Calculated properties

[GLLB-SC] Ge5Si7 (Cm), -0.5% biaxial strain in the (001) plane: computed band gap = 0.88 eV
[LDA] ordered Ge0.2Si0.8 (R3m), +2% uniaxial strain along [0001]: computed band gap = 0.43 eV; vs observed: Ge0.2Si0.8 (alloy, amorphous): optical gap 1.62 eV (film, hydrogenated (a-Si1-xGex:H), glow discharge)
[HSE06@PBE] ordered Ge2.5Si0.5N4 (F-43m), -1% biaxial strain in the (001) plane: computed band gap = 2.98 eV
[rSCAN] KNaVNbO6 (Pmmm): computed band gap = 0.74 eV
[GGA-PBEsol] GaB2N2Sb (Cm): computed band gap = 0.17 eV
[HSE06] HfZrTe2Se2, sheet (remark: doubtful: the step to a band edge, which was taken from another method's bands, may not hold here): computed band gap = 0.28 eV
[GGA-PBEsol] HfZrTi2O8 (C222): computed band gap = 2.24 eV
[GGA-PBEsol] SrAl2ZrO6 (R32): computed band gap = 3.50 eV
[PBE0] In5GaN6 (P31m): computed band gap = 1.65 eV
[HSE06@PBE] SnHfSiO6 (P2), at 1.5 GPa: computed band gap = 5.31 eV
[GGA-PBEsol] MgCuAl2 (Cmcm), +0.75% shear strain between [100] and [010]: computed band gap = 0.00 eV
[revPBE] Mg2Sc2AlGaO8 (Pm), +1.6% uniaxial strain along [100]: computed band gap = 3.97 eV